Computed values

Task: estimate the PBEsol result for ordered Cd₀.₅Zn₀.₅S₀.₅Se₀.₅ (R3m) (biaxial ε_∥ = -0.5%, (0001) plane).
Answer: mean atomic volume 23.3 A^3/atom

Task: estimate the r2SCAN result for half-Heusler NbFeBi (F4̄3m).
Answer: elastic stiffness c44 43.63 GPa, Poisson's ratio (Voigt–Reuss–Hill average) 0.326, polycrystalline longitudinal sound velocity 4.747 km/s, transverse elastic wave velocity in the polycrystal 2.413 km/s and Debye temperature from elastic constants 304.9 K

Task: estimate the WC result for ordered Mg₀.₇₅Zn₀.₂₅F₂ (C2/m).
Answer: formation enthalpy -3.33 eV/atom

Task: estimate the PBE result for Ta₂WSi₆ (C222).
Answer: mean atomic volume 14.2 A^3/atom